First-principles data

gas-phase reaction BMe2(O2CH) → BHMe2 + CO2
functional: PBE0-D3(BJ)
remark: not checked against measurements
activation enthalpy at 298 K (one step): 133.4 kJ/mol
activation entropy at 298 K and 1 bar (one step): 13 J/(mol K)

amorphous SiO2 with 4.1 OH per nm², reaction O-H* + Si2Cl6 → O-SiCl3* + SiHCl3, 1.45 nm² cell, gas at 10 Pa
functional: transition-state theory on HSE06-D3(BJ)//r2SCAN+rVV10
remark: r2SCAN+rVV10 missed its lab check on sticking probabilities; a lower path may exist; one patch of a glass that a learned potential made; the slab has a lower form; with estimated vibrations
log10 of the net rate per site in s⁻¹, ignoring competing reactions (150 °C): -11.5
log10 of the net rate per site in s⁻¹, ignoring competing reactions (250 °C): -9.6
log10 of the net rate per site in s⁻¹, ignoring competing reactions (350 °C): -8.3
log10 of the net rate per site in s⁻¹, ignoring competing reactions (450 °C): -7.4